Simulation summary

crystal; symmetry; theory; ionization potential (IP) [eV]
ordered Mg0.2Zn0.8O (100); Pna21; r2SCAN; 5.77